DFT results

Al5As4In2P3 (R3m, no. 160) by DFT (r2SCAN) -> density 3.856 g/cm³, mean distance to the nearest neighbour 2.446 Å, lattice constant a 4.035 Å, lattice constant c 69.39 Å, mean distance from the As site to its 4 nearest neighbours 2.492 Å
Co-Ni-Pd compound CoNi3Pd4 (R3m, no. 160) by DFT (r2SCAN) -> density 10.47 g/cm³, mean distance to the nearest neighbour 2.566 Å, lattice constant a 2.671 Å, lattice constant c 50.89 Å, mean distance from the Pd site to its 12 nearest neighbours 2.672 Å
Ruddlesden–Popper O7Sr3Ti2 by hybrid DFT (HSE06) -> density 5.069 g/cm³, mean distance to the nearest neighbour 2.106 Å, lattice constant a 3.895 Å, lattice constant c 20.32 Å, mean distance from the Ti site to its 6 nearest neighbours 1.952 Å [measured: a = 3.9, c = 20.38 Å (O7Sr3Ti2 type)]
Hf-In compound Hf3In5 (Pmmm, no. 47) by DFT (r2SCAN) -> density 10.63 g/cm³, mean distance to the nearest neighbour 3.033 Å, lattice constant a 4.276 Å, lattice constant b 4.502 Å, lattice constant c 9.006 Å, mean distance from the In site to its 12 nearest neighbours 3.134 Å
hafnium titanium selenide HfTi2Se6 (P-31c, no. 163) by r2SCAN+D3(BJ) -> density 6.019 g/cm³, mean distance to the nearest neighbour 2.571 Å, lattice constant a 6.260 Å, lattice constant c 12.16 Å
strontium silver fluoride SrAg2F8 (I422, no. 97) by hybrid DFT (HSE06) -> density 4.144 g/cm³, mean distance to the nearest neighbour 1.966 Å, lattice constant a 5.695 Å, lattice constant c 11.25 Å, mean distance from the Sr site to its 8 nearest neighbours 2.531 Å
CsIF6 (cesium hexafluoroiodate(V)) (R-3m, no. 166) by hybrid DFT (HSE06) -> density 3.600 g/cm³, lattice constant a 5.965 Å, lattice constant c 16.78 Å
zirconium hafnium carbide Zr4HfC4 (I4/m, no. 87) by DFT (r2SCAN) -> density 7.544 g/cm³, mean distance to the nearest neighbour 2.245 Å, lattice constant a 7.447 Å, lattice constant c 4.695 Å, mean distance from the Hf site to its 4 nearest neighbours 2.311 Å
barium zinc silicide BaZn2Si (P6_3/mmc, no. 194) by DFT (r2SCAN) -> density 5.227 g/cm³, lattice constant a 4.316 Å, lattice constant c 11.66 Å
Br2Cl2KY (R3m, no. 160) by DFT (r2SCAN) -> density 3.253 g/cm³, mean distance to the nearest neighbour 2.868 Å, lattice constant a 5.062 Å, lattice constant c 24.75 Å, mean distance from the K site to its 8 nearest neighbours 3.324 Å
V-Co-Pt compound V3Co2Pt (P4/mmm, no. 123) by DFT (r2SCAN) -> density 10.46 g/cm³, mean distance to the nearest neighbour 2.528 Å, lattice constant a 2.623 Å, lattice constant c 10.75 Å, mean distance from the Co site to its 12 nearest neighbours 2.547 Å
barium lanthanum iron oxide BaLaFe2O5 (P4/mmm, no. 123) by DFT (PBEsol) -> density 6.796 g/cm³, mean distance to the nearest neighbour 2.113 Å, lattice constant a 3.903 Å, lattice constant c 7.507 Å, mean distance from the La site to its 8 nearest neighbours 2.505 Å